rev-vdW-DF2 run on TlF (space group Fm-3m) finished: mass density = 8.44 g cm⁻³; vs experimental value: TlF (α): density = 8.36 g/cm³
r²SCAN run on CuBeScS₃ (space group R3m) finished: mass density = 3.50 g cm⁻³, decomposition energy ΔE_d (compound minus competing phases) = 44 meV atom⁻¹, cohesive energy per atom = 4.79 eV/atom
r²SCAN run on K2BeSi4O10 (space group P21/c) finished: mass density = 2.56 g cm⁻³, decomposition energy ΔE_d (compound minus competing phases) = -14 meV atom⁻¹, cohesive energy per atom = 6.00 eV/atom
r2SCAN+rVV10 run on CaCuP (space group P6₃/mmc) finished: mass density = 4.11 g cm⁻³, decomposition energy ΔE_d (compound minus competing phases) = -125 meV atom⁻¹, cohesive energy per atom = 4.30 eV/atom
r²SCAN run on Rb₂MoO₃(SeO₃) (space group Pnma) finished: mass density = 4.20 g cm⁻³, decomposition energy ΔE_d (compound minus competing phases) = -13 meV atom⁻¹, cohesive energy per atom = 4.52 eV/atom
r²SCAN run on Pa₂HO₃ (space group P4̄m2) finished: mass density = 10.50 g cm⁻³, cohesive energy per atom = 6.86 eV/atom, electronic DOS g(E_F) = 0.245 per eV per atom
r²SCAN run on PaTaC2 (space group R-3m) finished: mass density = 13.53 g cm⁻³, decomposition energy ΔE_d (compound minus competing phases) = 42 meV atom⁻¹, cohesive energy per atom = 8.07 eV/atom, electronic DOS g(E_F) = 0.41 per eV per atom
r2SCAN+D4 run on AcAsTe (space group P21/m) finished: mass density = 7.49 g cm⁻³, decomposition energy ΔE_d (compound minus competing phases) = 10 meV atom⁻¹
r²SCAN run on Cu₂CoSiS₄ (space group I4̄2m) finished: mass density = 4.04 g cm⁻³, decomposition energy ΔE_d (compound minus competing phases) = -14 meV atom⁻¹, cohesive energy per atom = 4.19 eV/atom; vs experimental value: density = 3.9764 g/cm³ (tetragonal, calculated from X-ray cell)
r²SCAN run on Hf₆OsBi₂ (space group P6̄2m) finished: mass density = 14.12 g cm⁻³, decomposition energy ΔE_d (compound minus competing phases) = 9 meV atom⁻¹, cohesive energy per atom = 5.95 eV/atom, electronic DOS g(E_F) = 0.58 per eV per atom
r2SCAN+D4 run on SbCl (space group P21/m) finished: mass density = 4.08 g cm⁻³, decomposition energy ΔE_d (compound minus competing phases) = 135 meV atom⁻¹, electronic DOS g(E_F) = 0.01 per eV per atom
r²SCAN run on K₃BaMgSn (space group P3m1) finished: mass density = 1.88 g cm⁻³, decomposition energy ΔE_d (compound minus competing phases) = 67 meV atom⁻¹, cohesive energy per atom = 1.88 eV/atom, electronic DOS g(E_F) = 0.38 per eV per atom